Computed values

Q: What does r2SCAN with HSE06 band edges give for substitutional rhodium on the zinc site (RhZn) in zinc oxide (optimal growth conditions for forming the defect)?
A: The defect formation energy of the +3 charge state for EF at the valence band edge is -0.66 eV and the defect formation energy of the +2 charge state for EF at the valence band edge is -0.35 eV.